| Crystal | Symmetry | Case | Theory | Remark | Result |
|---|---|---|---|---|---|
| Pb5S3Se2 | R-3m | -4.5% uniaxial strain along [0001] | CAM-B3LYP | - | theoretical smallest direct gap 3.118 eV; energy relative to the unstrained cell 10.41 meV/atom; uniaxial stress, positive in tension -2.490 GPa |
| In2CuGa3O6 | C2/m | -3% biaxial strain in the (001) plane | PBEsol | - | density of states within about 0.4 eV of the Fermi level 0.214 states/eV per atom; energy relative to the unstrained cell 21.92 meV/atom; mean in-plane stress, positive in tension -10.22 GPa |
| ordered In0.5Al1.5NAs | No. 156 | at 20 GPa | PET-MAD-S 1.6 (machine-learned potential) | without LO-TO splitting | highest zone-center phonon frequency 816 cm-1 |
| Li2NaAuO | P4/mmm | - | MACE-MPA-0 (machine-learned potential) | - | formation energy -1.07 eV/atom |
| stannite-type Cu2GeHgTe4 | - | - | PBEsol | - | shear modulus (Hill average) 21.20 GPa; Young's modulus (Hill average) 56.24 GPa; elastic constant C11 72.75 GPa; elastic constant C12 45.18 GPa; elastic constant C13 45.18 GPa; elastic constant C33 69.24 GPa |
| InAl3P3As | Amm2 | - | PBEsol | - | volume 22.2 Å³/atom |
| IrLa4Ni3 | No. 6 | - | r2SCAN | - | density 7.070 g/cm³; mean distance to the nearest neighbour 2.667 Å; lattice constant a 7.109 Å; lattice constant b 4.140 Å; lattice constant c 7.752 Å; β of the conventional cell 108.0 ° |
| CsInBr3 | Imm2 | - | r2SCAN | - | volume 45.0 Å³/atom |
| Hg2PdY3 | No. 164 | - | r2SCAN+SOC | - | density of states within about 0.2 eV of the Fermi level 0.527 states/eV per atom |
| CoSc3 | No. 194 | - | PET-OMat-S (machine-learned potential) | - | volume 19.4 Å³/atom |
| Al3In3NP5 | No. 156 | - | PBEsol | - | volume 21.0 Å³/atom |
| HgPbSeTe | No. 156 | - | r2SCAN | - | theoretical band gap 0.00 eV |
| ordered Mg0.5Zn0.5SnAs2 | No. 82 | -1% biaxial strain in the (100) plane | HSE06 | - | volume 26.2 Å³/atom |
| Al2NiSrZn | No. 107 | - | PET-OMat-S (machine-learned potential) | - | volume 19.5 Å³/atom |
| Y6AgAu3In2 | I4mm | - | optB86b-vdW | - | density of states within about 0.4 eV of the Fermi level 0.749 states/eV per atom |
| Hf2GePtS8 | C2/m | - | MACE-MPA-0 (machine-learned potential) | - | volume 21.9 Å³/atom |
| CdMg2Te6Zn3 | No. 156 | +2.4% biaxial strain in the (0001) plane | PET-OMat-S (machine-learned potential) | - | volume 33.3 Å³/atom |
| BaGaMgSn2 | No. 119 | - | PBEsol | - | density of states within about 0.2 eV of the Fermi level 0.438 states/eV per atom; shear modulus (Hill average) 10.40 GPa; Young's modulus (Hill average) 28.78 GPa; elastic constant C11 53.85 GPa; elastic constant C12 32.11 GPa; elastic constant C13 35.98 GPa |
| Cu2RuSc2 | No. 139 | - | PET-OMat-S (machine-learned potential) | - | lowest optical phonon at the zone centre (negative if imaginary) 119.8 cm⁻¹ |
| Mg2PbS2Se | No. 12 | - | PBEsol | - | longitudinal speed of sound in a polycrystal 4.695 km/s; transverse speed of sound in a polycrystal 2.658 km/s; elastic Debye temperature 318.9 K |
| Au (gold) | No. 166 | - | r2SCAN | - | resistivity times mean free path, ρλ (in the basal plane) 8.306 10⁻¹⁶ Ω m²; resistivity times mean free path, ρλ (along c) 9.132 10⁻¹⁶ Ω m² |
| Rb2LiSb | F-43m | - | MACE-MPA-0 (machine-learned potential) | - | volume 34.2 Å³/atom |
| SnHgS2 | P3m1 | - | AFQMC | - | cohesive energy 2.827 eV/atom |
| B2BaGeO6 | No. 148 | +1.5% uniaxial strain along [0001] | PBEsol | - | volume 11.8 Å³/atom |